Calculated properties

Formula	Space group	Case	Theory	Remark	EA [eV]	measured
(11-20) rhombohedral BiAlO3 surface	R-3	5.0 Å film	PBE+D3(BJ)	-	3.30	-
orthorhombic ordered W0.5Mo0.5Se2	Pmmn	atomically thin sheet, 1 layer	LDA	-	3.96	-
(11-20) trigonal Cd2PI surface	P3m1	4.3 Å film	revTPSS	-	3.19	-
(001) TiO2-II surface	-	9.8 Å film	revPBE	-	4.24	TiO2 (rutile, P42/mnm): electron affinity = 3.9 eV (approximate)
(100) orthorhombic Ga2AlPAs2 surface	Imm2	8.0 Å film	PBE	-	4.05	-
ordered GeS0.25Te0.75	-	atomically thin sheet	LDA	doubtful	3.64	-
(11-20) rhombohedral AlGaO3 surface	R-3	9.8 Å film	MS2	-	4.64	-
(100) alpha-CdSO4 surface	-	9.8 Å film	r²SCAN	-	4.35	-
monoclinic MoSSe	Cm	atomically thin sheet, 1 layer	HSE06@PBE	-	3.68	-
(10-11) trigonal HfLi2N2 surface	P-3m1	10.0 Å film	r²SCAN	-	2.05	-
orthorhombic AuHO2	Pmn21	atomically thin sheet, 2 layers	rVV10	-	5.35	-
InGaPAs	P3m1	(11-20) surface, 4.1 Å film	PBEsol	-	3.73	-
(11-20) trigonal ordered Cd0.5Zn0.5S surface	P3m1	5.9 Å film	PBE0@PBE	-	3.15	-
(11-20) rhombohedral AlGaNAs surface	R3m	3.6 Å film	PBE	-	3.56	-
(110) chalcopyrite SnCdAs2 surface	-	8.7 Å film	WC	-	4.16	SnCdAs2 (I-42d): electron affinity = 4.9 eV
(11-20) wurtzite Si0.5Ge0.5 surface	-	7.9 Å film, hydrogen-capped	PBE	-	3.11	-
(110) cubic CdSe surface	F-43m	8.6 Å film	PBEsol	-	4.35	CdSe (P63mc): electron affinity = 4.95 eV (approximate value)
(10-10) wurtzite SiC surface	-	8.0 Å film, hydrogen-capped	PBEsol	-	2.16	-
2H-WSSe	P63mc	sheet, 1 layer	r2SCAN+rVV10	doubtful	4.02	-
monoclinic ordered SnS0.5Se1.5	Pc	atomically thin sheet, 2 layers	r2SCAN+D3(BJ)	doubtful	5.16	-
(010) orthorhombic ordered Sn0.5Si0.5O2 surface	Cmmm	9.8 Å film	PBEsol+D3(BJ)	-	5.85	-
rhombohedral MoSTe	R3m	atomically thin sheet, 1 layer	HSEsol	doubtful	3.23	-
InGa2As3	P3m1	(11-20) surface, 8.2 Å film	optB88-vdW	-	3.89	-
monoclinic ordered GeAs0.5P0.5	Cm	atomically thin sheet, 1 layer	LDA	-	4.12	-